{"compound": "cubic Co2LiGe", "space_group": "Fm-3m", "method": "PET-OMat-S (machine-learned potential)", "E_f [eV/atom]": -0.22}
{"compound": "monoclinic Li2SiS3", "space_group": "Cc", "method": "DFT (r2SCAN)", "remark": "doubtful: it includes the strain energy of another functional's geometry", "E_f [eV/atom]": -1.21}
{"compound": "monoclinic La2Ni4InPb", "space_group": "P2/m", "system": "(2,2) superlattice", "method": "PET-OMat-S (machine-learned potential)", "E_f [eV/atom]": -0.40}
{"compound": "hexagonal ordered Ta0.5Nb0.5S2", "space_group": "P-6m2", "system": "(1,1) superlattice", "method": "rSCAN", "remark": "doubtful: it includes the strain energy of another functional's geometry", "E_f [eV/atom]": -1.23}
{"compound": "Sc4ZrTiO2", "space_group": "P-6m2", "system": "1 + 1 superlattice", "method": "DFT (LDA)", "remark": "doubtful: it includes the strain energy of another functional's geometry", "E_f [eV/atom]": -1.70}
{"compound": "TaMoC2", "space_group": "P-6m2", "system": "3 + 3 superlattice", "method": "MS-PBEl", "remark": "doubtful: it includes the strain energy of another functional's geometry", "E_f [eV/atom]": -0.12}
{"compound": "monoclinic Ca4AgAuN2", "space_group": "C2/m", "system": "(2,2) superlattice", "method": "DFT (r2SCAN)", "E_f [eV/atom]": -0.83}
{"compound": "MgGeSbAs", "space_group": "I212121", "system": "3 + 3 superlattice", "method": "PET-MAD-S 1.6 (machine-learned potential)", "E_f [eV/atom]": -0.22}
{"compound": "monoclinic In2Ga2P2AsSb", "space_group": "C2", "system": "(1,1) superlattice", "method": "hybrid DFT (HSE06)", "E_f [eV/atom]": -0.33}
{"compound": "hexagonal Mg2PdAl", "space_group": "P63/mmc", "method": "hybrid DFT (HSE06)", "E_f [eV/atom]": -0.58}
{"compound": "orthorhombic Ta2Zn3Pt3", "space_group": "Pmm2", "system": "(1,1) superlattice", "method": "r2SCAN+SOC", "E_f [eV/atom]": -0.37}
{"compound": "tetragonal PtAu5", "space_group": "P4/mmm", "method": "DFT (PBEsol)", "E_f [eV/atom]": 0.02}
{"compound": "MgCdTe2", "space_group": "C2/m", "method": "AM05", "remark": "doubtful: it includes the strain energy of another functional's geometry", "E_f [eV/atom]": -0.51}
{"compound": "tetragonal Sn3Te", "space_group": "P4/mmm", "method": "DFT (PBEsol)", "E_f [eV/atom]": -0.11}
{"compound": "Fe6AlCd", "space_group": "P-4m2", "system": "2 + 2 superlattice", "method": "DFT (PBEsol)", "E_f [eV/atom]": 0.13}
{"compound": "D022 TiAl3", "expt.": "formation enthalpy = -0.369 eV/atom", "method": "PET-OMat-S (machine-learned potential)", "E_f [eV/atom]": -0.39}
{"compound": "trigonal YBiO3", "space_group": "P-3m1", "system": "(2,2) superlattice", "method": "DFT (PBEsol)", "E_f [eV/atom]": -2.42}
{"compound": "monoclinic Ni4CuAgPb2", "space_group": "P21/m", "system": "(2,2) superlattice", "method": "vdW-DF2", "remark": "doubtful: it includes the strain energy of another functional's geometry", "E_f [eV/atom]": 0.35}
{"compound": "monoclinic YSF", "space_group": "C2/m", "method": "PET-MAD-S 1.6 (machine-learned potential)", "E_f [eV/atom]": -3.32}
{"compound": "ScGaNb2O8", "space_group": "P-1", "system": "2 + 2 superlattice", "method": "DFT (r2SCAN)", "E_f [eV/atom]": -3.00}
{"compound": "orthorhombic Sr2LiAgIn4Sn2", "space_group": "Aem2", "system": "(2,2) superlattice", "method": "hybrid DFT (HSE06)", "E_f [eV/atom]": -0.43}
{"compound": "tetragonal FeCo4", "space_group": "I4/m", "method": "DFT (PBEsol)", "E_f [eV/atom]": 0.03}
{"compound": "Ba2ScBiN6", "space_group": "P4/mmm", "system": "1 + 1 superlattice", "method": "r2SCAN+SOC", "E_f [eV/atom]": 0.42}
{"compound": "tetragonal MgZnPb2Bi4", "space_group": "P4/mmm", "system": "(2,2) superlattice", "method": "PET-OMat-S (machine-learned potential)", "E_f [eV/atom]": 0.07}
{"compound": "SrMgBi", "space_group": "I4/mmm", "method": "SOGGA", "E_f [eV/atom]": -0.64}
{"compound": "orthorhombic ScCu2Ag2Sn", "space_group": "Imm2", "system": "(1,1) superlattice", "method": "PET-OMat-S (machine-learned potential)", "E_f [eV/atom]": -0.12}
{"compound": "tetragonal Fe2InS2", "space_group": "I4/mmm", "method": "hybrid DFT (HSE06)", "remark": "doubtful: it includes the strain energy of another functional's geometry", "E_f [eV/atom]": 0.24}
{"compound": "monoclinic La2FeRuGe2", "space_group": "P21/m", "system": "(2,2) superlattice", "method": "DFT (PBEsol)", "E_f [eV/atom]": -0.61}
{"compound": "tetragonal PtMn2Ni2", "space_group": "P4/m", "system": "(1,1) superlattice", "method": "DFT (PBEsol)", "E_f [eV/atom]": -0.11}
{"compound": "triclinic Co2V2Se3S3", "space_group": "P-1", "system": "(2,2) superlattice", "method": "hybrid DFT (HSE06)", "remark": "doubtful: it includes the strain energy of another functional's geometry", "E_f [eV/atom]": -0.70}
{"compound": "PrSCl", "space_group": "P4/nmm", "method": "DFT (PBEsol)", "E_f [eV/atom]": -2.12}
{"compound": "tetragonal Ga2BiAs", "space_group": "P-4m2", "method": "hybrid DFT (HSE06)", "remark": "doubtful: it includes the strain energy of another functional's geometry", "E_f [eV/atom]": -0.19}